Simulation summary

The (11-20) surface of Mg6Pd2Cu (P-3m1) (6.9 Å film) was studied in r²SCAN+SOC, where its WF equals 3.9 eV.
The (100) surface of ScZrSi (P4/nmm) (12.0 Å film) was studied in SOGGA, where its WF equals 3.4 eV.